Simulation summary

When rutile TiO2 with 1 Al for Ti and 1 Ta for Ti in 8 formula units (lowest arrangement found, (101) film clamped to the lattice of RuO2, space group P1, the ideal rutile cell's axes, single domain at 0 K and fixed strain) is calculated with r2SCAN+rVV10 with PBEsol's Born charges and ε∞ (remark: this method missed its lab check; for one orientation of the dopants; undoped rutile TiO2 comes out much too soft), the out-of-plane dielectric constant between fields of ±1 MV/cm is 103, the induced polarization along the film normal at E = 1 MV/cm (stiffer bias polarity) is 8.49 μC/cm2 and the energy-storage density W at 1 MV/cm normal to the film in the stiffer sense is 4.11 J/cm³.
We ran DFT-PBEsol on rocksalt MgO with 1 Mg replaced by Be in a supercell of 16 formula units ((111) film clamped to the lattice of VN, space group Cm, pseudocubic axes a ≤ b ≤ c, single domain at 0 K and fixed strain) (remark: not checked against measurements; r2SCAN+rVV10 misses the rise in permittivity seen in real (Be,Mg)O films) and found that its out-of-plane dielectric constant between fields of ±1 MV/cm is 10.5, its induced polarization along the film normal at E = 1 MV/cm (stiffer bias polarity) is 0.84 μC/cm2 and its energy-storage density W at 1 MV/cm normal to the film in the stiffer sense is 0.42 J/cm³.
When an anatase TiO2/SiO2 (001) superlattice (3 and 1 cation planes in turn, stress-free, space group C2, the ideal anatase cell's axes a ≤ b, single domain at 0 K and fixed strain) is calculated with DFT (LDA) (remark: the same calculation in r2SCAN+rVV10 missed its lab check), the out-of-plane ε_r between E = ±1 MV/cm is 14.2, the change in cross-plane polarization from 0 to 1 MV/cm is 1.17 μC/cm2 and the energy stored per unit volume at 1 MV/cm along the layer normal is 0.58 J/cm³.
We ran DFT-PBEsol on anatase TiO2 with 1 Hf for Ti in 16 formula units (stress-free, space group P-4m2, the ideal anatase cell's axes a ≤ b, single domain at 0 K and fixed strain) (remark: the same calculation in r2SCAN+rVV10 missed its lab check) and found that its large-signal ε_r (E ∥ b, ±1 MV/cm) is 67.6, its P(1 MV/cm) − P(0) along b is 5.90 μC/cm2 and its energy-storage density W at E = 1 MV/cm (E ∥ b) is 2.90 J/cm³.
When anatase TiO2 with 4 Mg for Ti and 8 Ta for Ti in 12 formula units (lowest arrangement found, stress-free, space group P-1, the ideal anatase cell's axes a ≤ b, single domain at 0 K and fixed strain) is calculated with r2SCAN+rVV10 with PBEsol's Born charges and ε∞ (remark: this method missed its lab check), the large-signal ε_r (E ∥ b, ±1 MV/cm) is 23.0, the P(1 MV/cm) − P(0) along b is 1.95 μC/cm2 and the energy-storage density W at E = 1 MV/cm (E ∥ b) is 0.97 J/cm³.
We ran DFT-PBEsol on Al-substituted rutile TiO2 (8-f.u. supercell, 2 Al_Ti, 1 oxygen vacancy) (lowest arrangement found, (110) film at -1% biaxial strain, space group Cm, the ideal rutile cell's axes a ≤ b, single domain at 0 K and fixed strain) (remark: the same calculation in r2SCAN+rVV10 missed its lab check; the cell is polar, so this may be a frozen ferroelectric's response; undoped rutile TiO2 comes out much too soft) and found that its out-of-plane dielectric constant between fields of ±1 MV/cm is 25.6, its induced polarization along the film normal at E = 1 MV/cm (stiffer bias polarity) is 2.11 μC/cm2 and its energy-storage density W at 1 MV/cm normal to the film in the stiffer sense is 1.04 J/cm³.
We ran DFT (LDA) on perovskite SrTiO3 with 1 La for Sr and 1 Al for Ti in 4 formula units (lowest arrangement found, (110) film clamped to the lattice of SrRuO3, space group P1, pseudocubic axes a ≤ b, single domain at 0 K and fixed strain) (remark: the same calculation in r2SCAN+rVV10 missed its lab check; functionals disagree on how polar it is; for one orientation of the dopants; the cell is polar, so this may be a frozen ferroelectric's response; omits the quantum motion that keeps real SrTiO3 non-polar) and found that its out-of-plane dielectric constant between fields of ±1 MV/cm is 109, its induced polarization along the film normal at E = 1 MV/cm (stiffer bias polarity) is 7.74 μC/cm2 and its energy-storage density W at 1 MV/cm normal to the film in the stiffer sense is 3.47 J/cm³.
When a rutile TiO2 supercell (8 formula units) with 1 Hf substituting for Ti ((101) film clamped to the lattice of IrO2, space group P-1, the ideal rutile cell's axes, single domain at 0 K and fixed strain) is calculated with DFT-PBEsol (remark: the same calculation in r2SCAN+rVV10 missed its lab check; for one orientation of the dopants; undoped rutile TiO2 comes out much too soft), the out-of-plane dielectric constant between fields of ±1 MV/cm is 299, the induced polarization along the film normal at E = 1 MV/cm is 26.37 μC/cm2 and the stored energy density at an out-of-plane field of 1 MV/cm is 8.79 J/cm³.